Calculated properties

| Compound | Case | Theory | O-C distance in the transition state (breaking bond) [Å] | Magnitude of the transition state's imaginary frequency (rigid slab) [cm-1] | Net Bader charge on the adsorbate in the transition state [e] | Zero-point correction to the forward barrier [eV] |
|---|---|---|---|---|---|---|
| reaction CO2* → CO* + O* on Ni/Si-terminated NiSi(111) precovered with 8.6 CO per nm² | surface cell area 1.16 nm² | rev-vdW-DF2 | 1.61 | 183 | -1.68 | -0.04 |